First-principles data

HSE06 ΔSCF on r2SCAN geometries gives an In atom (with a share of the trapped electrons; neighbours O at 2.16, 2.21, 2.29 and 2.62 Å; nearest metal Zn at 3.09 Å; 3.19 Å from the defect) at an O vacancy holding one H (charge -1; as H on metal; the missing O was bonded to 1 In, 1 Ga and 1 Zn; nearest metals Ga at 1.7 Å, Zn at 1.9 Å, Zn at 2.9 Å, In at 3.2 Å and In at 3.6 Å) in low-density non-crystalline InGaZnO4 (mass density 5.24 g/cm³) (remark: not checked against measurements; a learned potential made the glass; it may ionize in a larger cell; metals trap two of the electrons, and in HSE06 such forms are almost never as stable as charge +1; without the cell's charged background, about 0.2 eV higher per unit of positive charge) an indium 3d core-level binding energy minus its mean value in the film without defects of -1.45 eV.